First-principles data

Q: What does hybrid DFT (HSE06) give for a (110)-oriented surface of WSc3O7 (C2221, orthorhombic) (outermost layer half a plane of O, subsurface 2 O, O, Sc2W2, O, 2 O, 2 O and 2 O, from the bulk band edges)?
A: The valence band maximum below the vacuum level is 5.71 eV.

Q: What does DFT (r2SCAN) give for a random alloy of Al0.75Zr0.25B2 (P6/mmm)?
A: The volume per atom is 9.0 Å³/atom.

Task: estimate the r²SCAN+rVV10 with HSE06 band edges result for antisite nitrogen on the antimony sublattice in hexagonal antiperovskite Ba3SbN (P63/mmc, hexagonal).
Answer: number of unpaired electrons in the +3 charge state 1, number of unpaired electrons in the +2 charge state 0.00 and number of unpaired electrons in the 0 charge state 0.00

Task: estimate the hybrid DFT (HSE06) result for C on Al's site next to C on Al's site in α-Al2O3 (R-3c).
Answer: pairing energy (energy cost of separating the pair) for Fermi level at the valence band maximum 0.05 eV

Q: What does r²SCAN+rVV10 give for a (111)-oriented surface of NbTl3Se4 (I-43m, cubic) (outermost layer 3 Se, subsurface Tl3Nb and 3 Se, from the bulk band edges)?
A: The valence band maximum below the vacuum level is 6.07 eV.

Q: What does r²SCAN+rVV10 give for a (101)-oriented surface of Sn2BF7 (Pnma, orthorhombic) (outermost layer 2 F, subsurface B)?
A: The surface energy is 0.17 J/m².

Task: estimate the hybrid DFT (HSE06) result for a (010)-oriented surface of IrNd2NaO6 (P21/c, monoclinic) (outermost layer O, subsurface O and Nd, from the bulk band edges) (remark: 4f levels left out).
Answer: valence band maximum below the vacuum level 5.25 eV

Task: estimate the r²SCAN+rVV10 result for a (010)-oriented surface of PdK2P2 (Cmcm, orthorhombic) (outermost layer K, subsurface 2 P) (remark: The ionisation energy lies outside the usual range, so it may be wrong).
Answer: tensile surface stress τ averaged over in-plane directions 0.4 N/m

Q: What does hybrid DFT (HSE06) give for gallium at the germanium position in β-germanium disulfide (P21/c, monoclinic) (4e (0.17, 0.69, 0.78))?
A: The (+/0) charge transition level above the VBM is 0.54 eV, the (+/0) charge transition level below the CBM is 2.93 eV, the (0/-) charge transition level above the VBM is 0.64 eV and the (0/-) charge transition level below the CBM is 2.83 eV.

Q: What does DFT (r2SCAN) give for a random substitutional alloy of GdxEr1−xVO4 (x = 0.75) (I41/amd, tetragonal)?
A: The mean separation between nearest-neighbor gadolinium and oxygen atoms is 2.40 angstrom and the mean separation between nearest-neighbor erbium and oxygen atoms is 2.35 angstrom.

Task: estimate the r²SCAN+rVV10 with HSE06 band edges result for a cadmium monovacancy in Cd7HgTe8 (F-43m, cubic) (24g (0.0, 0.25, 0.25), in the defect's most favourable growth limit).
Answer: energy of formation for net charge +2 with the electron chemical potential at the VBM 1.60 eV, energy of formation for net charge 0 with the electron chemical potential at the VBM 1.52 eV and energy of formation for net charge -2 with the electron chemical potential at the VBM 2.41 eV

Q: What does DFT (r2SCAN) give for Mo2LaSbO9 (C2/c, monoclinic)?
A: The shortest Mo–O distance is 1.74 angstrom, the shortest Sb–O distance is 1.99 angstrom and the shortest La–O distance is 2.45 angstrom.